Computed values

[HSE06 on r²SCAN geometries] amorphous InGaZnO4 (cooled at 270 K/ps), In atom (bonded to 4 O; 3.87 Å from the defect) at an O vacancy holding one H (charge -1; as H on metal; the missing O was bonded to 2 In and 1 Ga; nearest metals Zn at 1.7 Å, In at 2.0 Å, In at 2.5 Å, Zn at 3.0 Å and Ga at 3.5 Å) (remark: such values missed their lab check, which had only other elements; a learned potential made the glass; it may ionize in a larger cell; metals trap two of the electrons, and in HSE06 such forms are almost never as stable as charge +1): ¹¹⁵In quadrupolar coupling constant C_Q = 203 MHz